Ba2Ca(BO3)2 in C2/m | DFT-r2SCAN | shear modulus 37.8 GPa | Young's modulus 99 GPa
Hf2ZrGeO8 in No. 121 | DFT-r2SCAN | shear modulus 45 GPa | Young's modulus 126 GPa
HfGe7Si4Se24 in No. 1 | r2SCAN+rVV10 | shear modulus 13 GPa | Young's modulus 34 GPa
TaW6Ir in No. 129 | DFT-r2SCAN | shear modulus 118 GPa | Young's modulus 313 GPa
AcBi12Sc11O36 in No. 1 | DFT-r2SCAN | shear modulus 57 GPa | Young's modulus 142 GPa
TiV47Ga15BC16 in No. 1 | DFT-r2SCAN | shear modulus 96 GPa | Young's modulus 248 GPa
Mg15Ti16RuO48 in R3 | DFT-r2SCAN | shear modulus 93 GPa | Young's modulus 237 GPa
HfSn2 in No. 70 | r2SCAN+rVV10 | shear modulus 57 GPa | Young's modulus 144 GPa
gamma′-V2O5 | r2SCAN+rVV10 | shear modulus 24 GPa | Young's modulus 60 GPa
HfNb3Mn4Fe2Si2 in No. 8 | DFT-r2SCAN | shear modulus 113 GPa | Young's modulus 278 GPa
LiCuAl2Se4 in No. 17 | r2SCAN+rVV10 | shear modulus 25 GPa | Young's modulus 66 GPa
Hg2CdZn2Be3Te8 in P-4 | r2SCAN+rVV10 | shear modulus 24 GPa | Young's modulus 63 GPa
Ti2Ru4SnGe in No. 141 | DFT-r2SCAN | shear modulus 127 GPa | Young's modulus 322 GPa
ZnFe2(SeO4)4 in P-1 | r2SCAN+U | shear modulus 11 GPa | Young's modulus 28 GPa
NaNiAsO4 in R-3 | r2SCAN+U | shear modulus 38 GPa | Young's modulus 98 GPa
Ca3PN in Pnma | DFT-r2SCAN | shear modulus 46 GPa | Young's modulus 113 GPa